Simulation summary

We ran LDA (SIESTA, on a learned potential's structure, single-ζ) on a Σ5(210) grain boundary in Cu with C in hole 3 and found that its specific grain boundary resistance is 0.636 fΩ m². We ran LDA (SIESTA, on a learned potential's structure, basis: double-ζ polarised, mesh ang: 28, reach ang: 12, transmission mesh ang: 130) on a Σ5(210) grain boundary in Cu with S for its roomy atom and found that its specific grain boundary resistance is 0.804 fΩ m².